DFT results

HgMnTe2 (R-3m, No. 166) by GGA-PBEsol → stiffness matrix element C12 17.46 GPa, stiffness matrix element C13 32.32 GPa, stiffness matrix element C33 43.20 GPa, stiffness matrix element C44 14.13 GPa, maximum local spin moment 3.260 Bohr magnetons, Voigt-Reuss-Hill Poisson ratio ν_VRH 0.340
NiPdCo2 (P-6m2, No. 187) by GGA-PBEsol → stiffness matrix element C12 167.9 GPa, stiffness matrix element C13 129.6 GPa, stiffness matrix element C33 398.5 GPa, stiffness matrix element C44 85.53 GPa, maximum local spin moment 1.826 Bohr magnetons, Voigt-Reuss-Hill Poisson ratio ν_VRH 0.302
GaCoMn (I4mm, No. 107) by r²SCAN → stiffness matrix element C12 133.3 GPa, stiffness matrix element C13 129.8 GPa, stiffness matrix element C33 197.1 GPa, stiffness matrix element C44 105.8 GPa, maximum local spin moment 3.624 Bohr magnetons, Voigt-Reuss-Hill Poisson ratio ν_VRH 0.302
AuCoBaP (P4/nmm, No. 129) by GGA-PBEsol → stiffness matrix element C12 55.33 GPa, stiffness matrix element C13 47.95 GPa, stiffness matrix element C33 116.2 GPa, stiffness matrix element C44 19.63 GPa, Voigt-Reuss-Hill Poisson ratio ν_VRH 0.311, longitudinal sound speed in the polycrystalline material 3.786 km s⁻¹